{"compound": "amorphous form of InGaZnO4", "system": "In atom (with a share of the trapped electrons; neighbours O at 2.18, 2.22, 2.25, 2.25 and 2.34 Å; nearest metal In at 3.04 Å; 5.46 Å from the defect) at interstitial H (charge -1; as a hydroxyl; nearest metals Zn at 2.6 Å, Zn at 2.7 Å, In at 2.7 Å, In at 2.9 Å and Zn at 3.4 Å)", "method": "r2SCAN meta-GGA", "remark": "a learned potential made the glass; it may ionize in a larger cell; metals trap two of the electrons, and in HSE06 such forms are almost never as stable as charge +1", "additional s electron count in the atom's sphere compared with its defect-free value": 0.07}